| Compound | Symmetry | System | Method | Result |
|---|---|---|---|---|
| In2GaAlO6 | P-6m2 | at 5 GPa | SCAN | computed E_g (direct) 2.901 eV |
| GaAl3As3Sb | Cm | -0.5% biaxial strain in the (100) plane | PBEsol | strain energy 0.561 meV/atom; mean in-plane normal stress in the tension-positive convention -0.748 GPa |
| Sr2ZnO2Br2 | C2/m | - | optB86b-vdW | conduction-band effective mass 0.36 m₀ |
| cubic V₃RuN | Pm3̄m, #221 | - | LDA | computed E_g 0.00 eV |
| Cd2Zn3SSe4 | R3m | - | PET-OMat-S (machine-learned potential) | K_0 52 GPa |
| tetragonal BaCaH₂N₂ | I4₁md, #109 | - | PBEsol+D3 | computed E_g 1.35 eV |
| trigonal Mg₃LaAl₈ | P3m1, #156 | - | r2SCAN-L | DOS within ~0.4 eV of E_F 0.418 states/eV per atom |
| cubic Li₆SbO₅I | F4̄3m, #216 | - | r²SCAN | V/N 12.9 Å^3/atom |